Calculated properties

* hydroxylated monoclinic HfO₂(001) surface (7.6 bridging OH/nm²), surface O atom (bonded to 2 Hf, and to B of the adsorbate; 0.1 Å below the adsorbate-free surface's top heavy atom) beside intact adsorbed BCl3, coverage = 0.95/nm2: HSE06 ΔSCF on r²SCAN+rVV10 geometries (remark: its lab check passed, but had no case like this) binding energy E_b of the oxygen 1s level with respect to the vacuum level of the surface without adsorbates (calibrated to one measured line) 536.39 eV, E_B(O 1s) − E_B(substrate O 1s) 1.08 eV